Calculations on F on O's site next to La on Al's site in alpha-Al2O3 (R-3c) (charge +1, atom: F with 3 Al at 1.92 to 2.17 Å and 1 La at 2.57 Å, part of the defect) with r2SCAN ΔSCF (remark: such values missed their lab check, which had only other elements) yield a F 1s core-level shift with respect to F_O in the +1 charge state of -0.45 eV, a F 1s initial-state CLS vs. F_O (q = +1) of -0.42 eV and a final-state contribution to the F 1s core-level shift relative to F on the O site in charge state +1 of -0.03 eV. With ωB97M-V/SMD//B3LYP-D4 with 12 explicit outer waters, we obtain for [Ce(HSO<sub>4</sub>)(H<sub>2</sub>O)<sub>7</sub>]3+ in water (dodecahedral, singlet, ligand bound by 1 sulfuryl O, protonated at sulfuryl O; ligand, in any protonation state: sulfate) a total IAO charge of the explicit outer hydration shell of 1.02 e.